Simulation summary

orthorhombic FeGaGe₂ (Cmmm, no. 65) by r2SCAN → theoretical band gap 0.00 eV